Relaxed structures from a DFT study of Ca on Al's site next to S on N's site in AlN (P63mc)

They can include metastable forms, forms that only their symmetry keeps from distorting, and reference structures, such as a clean host or a free molecule. Many lattices were held, and may come from another functional. Learned potentials proposed many of the starting structures, and made any amorphous part.

A supercell with the defect (79 Al, 1 Ca, 79 N and 1 S atoms, charge +1, net moment 1 μB), relaxed in HSE06:
160
Lattice="-12.4285 0 0 6.2142 -5.3817 9.9579 -1.5536 13.4542 0" pbc="T T T"
Al -7.745 4.508 0.004
Al -4.668 4.477 0.006
Al -9.303 7.135 0.003
Al -6.206 7.177 0.004
Al -3.136 7.15 0.006
Al -10.831 9.729 0.02
Al -7.751 9.854 -0.001
Al -9.199 12.589 0.03
Al -6.208 12.57 0.002
N -7.714 -0.899 1.909
N -4.668 -0.883 1.895
N -1.612 -0.898 1.9
N -6.222 1.789 1.895
N -3.111 1.795 1.899
N -9.294 1.859 1.903
N -0.032 1.857 1.904
N -10.881 4.494 1.897
N -7.746 4.505 1.905
N -4.667 4.478 1.911
N -1.576 4.507 1.896
N -9.307 7.148 1.903
N -3.132 7.149 1.911
N -6.208 7.179 1.912
N -0.004 7.182 1.896
N -10.842 9.809 1.901
N -1.591 9.81 1.898
N -7.765 9.865 1.907
N -4.672 9.87 1.907
S -10.867 -0.898 1.952
Al -7.771 0.912 2.506
Al -4.664 0.907 2.49
Al -1.559 0.904 2.492
Al -9.301 3.647 2.487
Al -6.216 3.578 2.482
Al -3.108 3.586 2.482
Al -0.031 3.643 2.49
Al -10.882 6.282 2.483
Al -7.749 6.28 2.504
Al -4.675 6.263 2.506
Al -1.56 6.285 2.482
Al -9.289 8.918 2.494
Al -3.143 8.926 2.48
Al -6.212 8.963 2.501
Al -0.012 8.963 2.503
Al -7.721 11.659 2.504
Al -4.705 11.667 2.491
Al -10.879 1.201 2.592
Al -10.623 11.508 2.614
Al -1.809 11.512 2.591
N -6.213 -1.784 4.39
N -3.116 -1.783 4.385
N -0.039 -1.816 4.438
N -7.777 0.897 4.399
N -4.664 0.897 4.39
N -1.549 0.897 4.392
N 1.55 0.943 4.438
N -9.328 3.596 4.382
N -6.22 3.572 4.374
N -3.098 3.579 4.378
N -0.004 3.6 4.391
N -7.763 6.282 4.412
N -4.668 6.274 4.428
N -1.547 6.28 4.376
N 1.548 6.28 4.376
N -9.326 8.969 4.377
N -6.218 8.969 4.411
N -3.109 8.973 4.373
N -0.002 8.976 4.397
N -9.283 -1.819 4.452
Al -4.661 4.447 4.939
Al -3.087 7.184 4.94
Al -7.75 -0.884 5.024
Al -4.662 -0.891 4.991
Al -1.575 -0.884 5.011
Al 1.549 -0.894 4.959
Al -9.311 1.814 5.013
Al -6.216 1.788 4.984
Al -3.107 1.788 4.974
Al -0.021 1.815 5.011
Al -7.767 4.47 4.961
Al -1.557 4.489 4.974
Al 1.551 4.492 4.98
Al -9.336 7.177 4.961
Al -6.222 7.182 5.011
Al 0.002 7.175 4.974
Al -1.56 9.846 5.014
Al 1.555 9.841 5.024
Al -7.784 9.877 4.967
Al -4.651 9.88 4.961
N -6.253 -3.559 6.844
N -3.076 -3.558 6.843
N -7.775 4.443 6.842
N -4.652 4.428 6.83
N -9.357 7.194 6.839
N -3.064 7.194 6.829
N 0 -3.593 6.9
N 3.1 -3.592 6.905
N -7.774 -0.883 6.901
N -4.664 -0.898 6.887
N -1.551 -0.886 6.892
N 1.549 -0.898 6.862
N -6.217 1.787 6.884
N -3.103 1.777 6.873
N -0.006 1.802 6.895
N 3.103 1.791 6.894
N -1.555 4.485 6.876
N 1.553 4.488 6.88
N 0.001 7.181 6.869
N -6.204 7.172 6.971
Al -4.569 6.22 7.268
Al -7.873 6.221 7.409
Al -1.534 6.278 7.45
Al -6.22 9.096 7.411
Al -6.226 -1.777 7.484
Al -3.101 -1.774 7.481
Al 0.001 -1.791 7.467
Al 3.099 -1.789 7.471
Al -7.774 0.905 7.484
Al -4.662 0.897 7.471
Al -1.55 0.9 7.479
Al 1.547 0.891 7.468
Al -6.22 3.579 7.453
Al -3.092 3.56 7.452
Al 0.002 3.592 7.476
Al 3.093 3.577 7.48
Al 1.543 6.281 7.469
Al -3.112 8.975 7.461
Al -0.003 8.965 7.481
Al 3.105 8.971 7.476
N -4.257 6.043 9.202
N -4.668 -4.172 9.254
N 4.398 6.13 9.251
N -1.578 -4.489 9.373
N 1.543 -4.481 9.377
N 4.663 -4.484 9.377
N -0.001 -1.797 9.369
N 3.096 -1.79 9.372
N -6.25 -1.73 9.373
N -3.08 -1.724 9.374
N -4.665 0.914 9.371
N -1.534 0.903 9.373
N 1.539 0.876 9.369
N 4.646 0.917 9.378
N -3.066 3.538 9.357
N 3.062 3.535 9.375
N -6.22 3.607 9.366
N 0.001 3.583 9.373
N -1.519 6.266 9.354
N 1.501 6.277 9.364
Ca -6.132 7.133 9.44
Al -6.228 -3.522 9.947
Al -3.114 -3.507 9.949
Al 4.595 4.449 9.944
Al 3.059 7.159 9.944
Al -0.005 -3.579 9.956
Al 3.105 -3.584 9.956
Al -4.67 -0.884 9.951
Al 4.636 -0.872 9.957
Al -6.227 1.793 9.956
Al 1.545 4.487 9.954
